Simulation summary

MgLa2O4(110) surface in Cmce, orthorhombic, 5.0 Å thin film
functional: LAK
calculated E_g: 3.21 eV

Y2IrGe in P21/m, monoclinic
functional: PET-OMAD-S (machine-learned potential)
Voigt–Reuss–Hill shear modulus: 32.44 GPa
Young's modulus E in the Hill approximation: 87.18 GPa
isotropic Poisson ratio (VRH): 0.344
polycrystalline longitudinal sound velocity: 4.008 km s⁻¹
polycrystalline transverse sound velocity: 1.956 km s⁻¹
Θ_D (elastic): 234.7 K

HfZrS3Se in C2/m
functional: HSEsol
calculated E_g (direct): 1.518 eV
hole effective mass m_h* harmonically averaged over directions: 0.446 m₀

FePb2C6N6 in P-3, trigonal, 2D sheet, 1 ML
functional: LDA+U
remark: doubtful
calculated E_g: 4.07 eV

Ti2Zr2MoC5 in R3m, rhombohedral
functional: HSEsol
DOS near E_F (about ±0.4 eV): 0.183 states/eV per atom

Sn2Ge3 in Cm, monoclinic, neutral interstitial oxygen atom, periodic cell with 30 atoms
functional: AM05
DOS near E_F (about ±0.4 eV): 0.090 states/eV per atom

SrBiO2Cl in P21/m, monoclinic
functional: DFT (PBEsol)
formation energy: -2.08 eV atom⁻¹

Na2CdGeO4 in I-4
functional: HSE06 hybrid DFT
calculated E_g: 3.80 eV